r²SCAN gives Ru₂SiO₆ (P4̄2₁m) a formation energy of -1.7 eV per atom.